Computed values

At the r2SCAN level, the Ta-vacancy pair (Ta<sub>Zr</sub>–V<sub>Zr</sub>) in monoclinic ZrO<sub>2</sub> (P2<sub>1</sub>/c) (in the q = -3 charge state) shows a net atomic charge from Bader analysis for one O atom 3.9 Å from the center of the defect of -1.35 e, a net atomic charge from Bader analysis for one O atom 4.0 Å from the center of the defect of -1.30 e, a net atomic charge from Bader analysis for one Zr atom 4.3 Å from the center of the defect of 2.63 e, a net atomic charge from Bader analysis for one Zr atom 4.5 Å from the center of the defect of 2.66 e and a net atomic charge from Bader analysis for one Zr atom 5.0 Å from the center of the defect of 2.64 e.
According to r²SCAN on r²SCAN+rVV10 geometries, a surface O atom (bonded to 2 Zn, and to Ga of the adsorbate; 0.2 Å above the adsorbate-free surface's top heavy atom) beside the adsorbed product of the step O-GaMe2* + H2O → O-GaMe(OH)* + CH4 (earlier: GaMe3 binds at O-H and loses Me as CH4) on hydroxylated wurtzite ZnO(0001), with 5.6 bridging OH per nm² (coverage 0.92 per nm²) (remark: the slab has an unscreened polarization field; the product may have lower forms) has a Q<sub>Bader</sub> of O (ground state) of -1.28 e and a q<sub>Bader</sub>(O) with the core hole (hole charge included) of -0.79 e.
At the r2SCAN level, the La-Ta pair (La<sub>Hf</sub>–Ta<sub>Hf</sub>) in HfZrO<sub>4</sub> (Pc) (polar o-phase, (001) planes stacked Hf/Zr/Hf/Zr, q = -2) (remark: the ground state's spin is unsure) shows a net atomic charge from Bader analysis for one O atom 1.3 Å from the center of the defect of -1.31 e, a net atomic charge from Bader analysis for one O atom 1.9 Å from the center of the defect of -1.32 e, a net atomic charge from Bader analysis for one O atom 2.4 Å from the center of the defect of -1.29 e, a net atomic charge from Bader analysis for one O atom 2.8 Å from the center of the defect of -1.32 e, a net atomic charge from Bader analysis for one O atom 2.9 Å from the center of the defect of -1.33 e and a net atomic charge from Bader analysis for one Zr atom 2.9 Å from the center of the defect of 2.42 e.
According to r²SCAN on r²SCAN+rVV10 geometries, a surface O atom (bonded to 3 La, and to C of the adsorbate; 0.5 Å above the adsorbate-free surface's top heavy atom) beside intact adsorbed acetic acid on unfunctionalized (0001) face of hexagonal La<sub>2</sub>O<sub>3</sub> (adsorbate coverage of 0.83 per nm²) (remark: at best metastable, as a reacted form is lower; a little less sure, as it converged slowly) has a q<sub>Bader</sub>(O) with the core hole (hole charge included) of -0.77 e.
At the r2SCAN level, the C-La pair (C<sub>O</sub>–La<sub>Hf</sub>) in monoclinic HfO<sub>2</sub> (P2<sub>1</sub>/c) (net charge +3, at the O lattice position having 3 Hf atoms 2.04 to 2.14 Å away) shows an O Bader charge averaged over 3 atoms located 2.9 Å from the center of the defect of -1.30 e, a net atomic charge from Bader analysis for one O atom 3.3 Å from the center of the defect of -1.28 e, a net atomic charge from Bader analysis for one O atom 3.5 Å from the center of the defect of -1.34 e, an O Bader charge averaged over 2 atoms located 3.7 Å from the center of the defect of -1.33 e, an O Bader charge averaged over 2 atoms located 4.0 Å from the center of the defect of -1.35 e and a net atomic charge from Bader analysis for one O atom 4.5 Å from the center of the defect of -1.31 e.
At the r²SCAN on r²SCAN+rVV10 geometries level, an O atom (in Cl2OW; bonded to W) of reacted WOCl4 (split into Cl2OW (on Al and O) and 2 × Cl (on Al)) on bare α-Al2O3(0001) (coverage 0.73 per nm²) (remark: other products may be lower) shows a Q<sub>Bader</sub> of O (ground state) of -0.76 e.
According to r²SCAN on r²SCAN+rVV10 geometries, an O atom (bonded to Mo, and to Ga of the surface) of intact adsorbed MoO2Cl2 on bare β-Ga<sub>2</sub>O<sub>3</sub> (010) surface (adsorbate coverage of 0.73 per nm²) (remark: the surface is metastable, as it has a lower form; at best metastable, as a reacted form is lower) has a Q<sub>Bader</sub> of O (ground state) of -0.96 e.
According to r²SCAN on r²SCAN+rVV10 geometries, an O atom (bonded to C and Ru, and to Mo of the surface; one of 3 alike) of intact adsorbed Ru(acac)3 on bare Mo(110) (coverage 0.65 per nm²) (remark: partly dissociated, with a bond stretched by over 18%; at best metastable, as a reacted form is lower) has a Q<sub>Bader</sub> of O (ground state) of -1.09 e, a q<sub>Bader</sub>(O) with the core hole (hole charge included) of -0.71 e, a Bader electrons gained by the adsorbate upon core-hole creation (overestimates the charge transfer) of 0.76 and an initial-state ΔBE(O 1s) range across like atoms (max − min) of 0.13 eV.
At the r2SCAN level, P on Si's site next to a vacancy of O in ZrSiO4 (I41/amd) (charge -3, atom: O with 1 P at 1.68 Å and 2 Zr at 2.16 to 2.36 Å, 1.5 Å from the defect) shows a QTAIM atomic charge of O in the ground state of -1.41 e and a change in O Bader charge relative to the perfect crystal of 0.07 e.
At the r2SCAN level, the vacancy-H pair (V<sub>Hf</sub>–H<sub>i</sub>) in HfSiO<sub>4</sub> (I4<sub>1</sub>/amd) (in the q = -1 charge state) shows a net atomic charge from Bader analysis for one O atom 1.5 Å from the center of the defect of -1.49 e, a net atomic charge from Bader analysis for one O atom 2.1 Å from the center of the defect of -1.47 e, a net atomic charge from Bader analysis for one O atom 2.2 Å from the center of the defect of -1.47 e, a partial charge q from Bader analysis of one O atom 2.4 Å away from the defect center, the lower in signed value of 2 types there of -1.45 e, a partial charge q from Bader analysis of one O atom 2.4 Å away from the defect center, the higher in signed value of 2 types there of -0.79 e and a net atomic charge from Bader analysis for one O atom 2.5 Å from the center of the defect of -1.46 e.
At the r²SCAN on r²SCAN+rVV10 geometries level, an O atom (in C3NiO3; bonded to C; one of 3 alike) of the adsorbed product of the step Ni(CO)4 → Ni(CO)3* + CO* on uncovered (111) face of copper (adsorbate coverage of 1.14 per nm²) (remark: the product may have lower forms) shows a Q<sub>Bader</sub> of O (ground state) of -1.14 e, a q<sub>Bader</sub>(O) with the core hole (hole charge included) of -0.73 e and a Bader electrons gained by the adsorbate upon core-hole creation (overestimates the charge transfer) of 0.84.
According to r2SCAN, the Ca-Hf pair (Ca<sub>Y</sub>–Hf<sub>Y</sub>) in cubic Y<sub>2</sub>O<sub>3</sub> (charge 0, Y position with CN 6 and d(Y–O) = 2.25–2.33 Å, plus Y position with CN 6 and d(Y–O) = 2.28 Å) has an O Bader charge averaged over 2 atoms located 1.4 Å from the center of the defect of -1.42 e, a net atomic charge from Bader analysis for one O atom 2.8 Å from the center of the defect of -1.46 e, an O Bader charge averaged over 2 atoms located 2.9 Å from the center of the defect of -1.44 e, a net atomic charge from Bader analysis for one Y atom 3.0 Å from the center of the defect of 2.20 e, a net atomic charge from Bader analysis for one O atom 3.1 Å from the center of the defect of -1.46 e and a net atomic charge from Bader analysis for one O atom 3.2 Å from the center of the defect of -1.44 e.
According to r²SCAN on r²SCAN+rVV10 geometries, an O atom (bonded to C; O-C 1.13 Å) of intact adsorbed Mo(CO)6 on bare β-Si<sub>3</sub>N<sub>4</sub> (0001) surface (adsorbate coverage of 0.67 per nm²) (remark: the surface is metastable, as it has a lower form; at best metastable, as a reacted form is lower; less sure, as electrons probably drifted into a level that the hole pulls down) has a q<sub>Bader</sub>(O) with the core hole (hole charge included) of -0.66 e and a Bader electrons gained by the adsorbate upon core-hole creation (overestimates the charge transfer) of 0.38.
According to r²SCAN on r²SCAN+rVV10 geometries, an O atom (in CHNiO2; bonded to C and Ni; one of 2 alike) of the adsorbed product of the step O-Ni(C5H5)* + HCOOH → O-Ni(O2CH)* + CpH (earlier: NiCp2 binds at O-H and loses Cp as CpH) on silanol-terminated SiO<sub>2</sub> (α-cristobalite, (101) face) with 4.9 single ≡Si–OH sites per nm² (adsorbate coverage of 0.61 per nm²) (remark: the product may have lower forms) has a Q<sub>Bader</sub> of O (ground state) of -1.17 e, a q<sub>Bader</sub>(O) with the core hole (hole charge included) of -0.68 e, a Bader electrons gained by the adsorbate upon core-hole creation (overestimates the charge transfer) of 0.23 and an initial-state ΔBE(O 1s) range across like atoms (max − min) of 0.12 eV.
At the r²SCAN on r²SCAN+rVV10 geometries level, a surface O atom (bonded to H and Al, and to Al of the adsorbate; donating an H bond to O; level with the adsorbate-free surface's top heavy atom) beside intact adsorbed AlMe2Cl on AlN(10-10) fully covered with Al-OH and N-H groups (one OH per top Al, one H per top N) (adsorbate coverage of 1.08 per nm²) (remark: the surface is metastable, as it has a lower form) shows a Q<sub>Bader</sub> of O (ground state) of -1.58 e and a q<sub>Bader</sub>(O) with the core hole (hole charge included) of -0.93 e.
At the r²SCAN on r²SCAN+rVV10 geometries level, an O atom (bonded to C) of intact adsorbed CO on clean anatase TiO<sub>2</sub>(101) (adsorbate coverage of 0.86 per nm²) shows a Q<sub>Bader</sub> of O (ground state) of -1.11 e.
At the r2SCAN level, O migration by the interstitial mechanism in ZrSi2 (Cmcm) (at the highest saddle for diffusion in three dimensions, O next to 1 Si and 2 Zr) shows a QTAIM atomic charge q(O) of -1.59 e and an oxygen atomic volume V from Bader partitioning of 10.3 Å^3.
According to r2SCAN, the Zn-Zr pair (Zn<sub>In</sub>–Zr<sub>In</sub>) in bixbyite In<sub>2</sub>O<sub>3</sub> (Ia-3) (charge 0, on the In site with 6 O at 2.18 Å and the In site with 6 O at 2.13 to 2.23 Å, atom: O with 2 In at 2.13 to 2.19 Å, 1 Zr at 2.14 Å and 1 Zn at 2.24 Å, 2.1 Å from the defect) has a QTAIM atomic charge of O in the ground state of -1.32 e and a change in O Bader charge relative to the perfect crystal of -0.03 e.